Task: estimate the HSE06 on r2SCAN geometries result for β-Ga2O3 (C2/m) with Sb on 4.17% of the Ga sites (1.6×10²¹ cm⁻³) (periodic array of neutral dopants, site beside 6 O, at the undoped r2SCAN lattice, site symmetry m, no spin-orbit coupling) (remark: not checked against measurements; another form is close in energy, and other methods may prefer it).
Answer: computed mean energy of the Sb s level in the gap (above the valence band edge) 2.72 eV, computed bottom of the Sb s level in the gap (above the valence band edge) 2.65 eV, computed top of the Sb s level in the gap (above the valence band edge) 2.80 eV, filling of the Sb s level in the gap 100 % and share on Sb of the Sb s level in the gap 36 %